MACE-MPA-0 (machine-learned potential) predicts that rhombohedral Zn2Mg2SSe3 [R3m] has a lowest optical phonon at the zone centre (negative if imaginary) of 42.40 cm⁻¹.

HISS gives FeSi2 [P4/mmm] (remark: without LO-TO splitting) a highest zone-center phonon of 602 cm⁻¹.